* excess In atom in non-crystalline Ru72B28, atom relaxed after insertion at the largest voids, unweighted mean over sites: RPBE on r2SCAN geometries (remark: not checked against measurements; a learned potential made the glass; other atoms move most in some hops) solution energy at the saddle point of the lowest-barrier hop, relative to bulk In 3.66 eV
* an extra Na atom in amorphous Ru70Ta30, relaxed from the largest voids, mean over sites: RPBE on r2SCAN geometries (remark: not checked against measurements; a learned potential made the glass; some hops end in hardly any well; a lower path may be missing) solution energy at the saddle point of the lowest-barrier hop, relative to bulk Na 4.38 eV